First-principles data

InGaZnO4 (indium gallium zinc oxide) (space group P2/m, monoclinic), pair made of tin substituting for gallium and a vacant gallium site, Ga and Zn ordered in rows, charge -1, spin 1/2, about C1 symmetry, nucleus: Zn with 4 O at 1.96 to 1.99 Å, 1.99 Å from the atom with the most spin / DD-PBE0 on HSE06 geometries (remark: this charge is never the stable one) / eQV_zz/h (⁶⁷Zn) 10.6 MHz / site spin magnetisation (Voronoi-cell integration) 0.003 electrons
wurtzite ZnO (space group P63mc), Cu on Zn's site, charge +1, spin 1, about C1 symmetry, nucleus: Zn with 4 O at 1.95 to 2.04 Å, 3.27 Å from the atom with the most spin / r2SCAN on HSE06 geometries / eQV_zz/h (⁶⁷Zn) 10.5 MHz / site spin magnetisation (Voronoi-cell integration) 0.008 electrons
diamond cubic Si (space group Fd-3m, cubic), pair made of zinc on a lattice site and an iron interstitial, charge -1, spin 3/2, about C3v symmetry, nucleus: Zn with 4 Si at 2.29 to 2.42 Å and 1 Fe at 2.46 Å, part of the defect, 2.46 Å from the atom with the most spin / DD-PBE0 on HSE06 geometries / eQV_zz/h (⁶⁷Zn) -23.4 MHz / site spin magnetisation (Voronoi-cell integration) 0.060 electrons